Calculated properties

r2SCAN gives rhombohedral CaAu4Zn2Sn in R-3m, no. 166 a spectral width of the hyperbolic regime of 0.00 eV and an average imaginary part of the interband relative permittivity (800–2500 nm) of 45.